YFeCuNi₃ (P6̄m2, no. 187) by MACE-MPA-0 (machine-learned potential) => formation enthalpy -0.23 eV atom⁻¹